First-principles data

DFT-HSE06 gives BeCd2Te4Zn [R3m] (+1% biaxial strain in the (0001) plane) a calculated band gap of 1.9 eV.

DFT-PBEsol predicts that AgBO4Zn2 [I-42m] has an elastic constant C13 of 141.0 GPa, an elastic constant C33 of 164.4 GPa, an elastic constant C44 of 52.95 GPa, a Poisson's ratio (Hill average) of 0.376, a longitudinal speed of sound in a polycrystal of 5.954 km/s and a transverse speed of sound in a polycrystal of 2.658 km/s.

DFT-PBEsol predicts that Cs2LiGaCl6 [Fm-3m] (at 1 GPa) has a static dielectric constant of 14.

PET-MAD-S 1.6 (machine-learned potential) predicts that CuIn5 [P-3m1] has a bulk modulus of 44 GPa.

DFT-r2SCAN gives Br2H4MgO2 [C2/m] a static dielectric constant of 5.

DFT (LDA) predicts that AlMoZn2 [P4/mmm] (+4.5% shear strain between [100] and [001]) has a density of states within about 0.2 eV of the Fermi level of 0.645 states/eV per atom, a mean Fermi velocity of 3.369 10⁵ m/s, an energy relative to the unstrained cell of 9.541 meV/atom and a shear stress of 4.929 GPa.

MACE-MPA-0 (machine-learned potential) predicts that Al6Ga3Hf2Zr [Fmmm] has a formation energy of -0.4 eV per atom.

DFT-PBEsol gives MoNi2 [Cmcm] a bulk modulus of 262 GPa.

DFT-HSE06 predicts that Ba2PdAuP2 [P-6m2] (at 6 GPa) has a calculated band gap of 0.0 eV.

DFT-HSE06 gives Cr4HfNb [F-43m] (+1.5% biaxial strain in the (110) plane) a density of states within about 0.2 eV of the Fermi level of 0.402 states/eV per atom, an energy relative to the unstrained cell of 6.541 meV/atom and a mean in-plane stress, positive in tension of 4.787 GPa.

DFT (LDA) predicts that CdIn2SiO6 [R-3] has a hole mass (harmonic mean over directions) of 1.540 m_e.

evGW0@PBEsol gives Ba3C4MgN8 [R-3m] a calculated band gap of 4.3 eV.